Simulation summary

Q: What does r²SCAN give for LaSc2Ge4 (Immm)?
A: The lanthanum 5d density of states at the Fermi energy per eV per lanthanum atom is 0.43, the lanthanum 4f density of states at the Fermi energy per eV per lanthanum atom is 0.069, the scandium 3d density of states at the Fermi energy per eV per scandium atom is 0.63, the germanium 4s density of states at the Fermi energy per eV per germanium atom is 0.014 and the germanium 4p density of states at the Fermi energy per eV per germanium atom is 0.17.